amorphous InGaZnO4 (cooled at 270 K/ps), O atom (bonded to 1 Ga and 3 Zn; 3.89 Å from the defect) at an O vacancy holding two H (charge +2; as one H on metal and a hydroxyl; the missing O was bonded to 2 In and 2 Ga; nearest metals Ga at 1.8 Å, In at 2.0 Å, Ga at 2.4 Å, In at 2.6 Å and In at 3.7 Å)
functional: DFT-r2SCAN
remark: such values missed their lab check; a learned potential made the glass
C_Q(¹⁷O): 2.63 MHz
ηQ: 0.75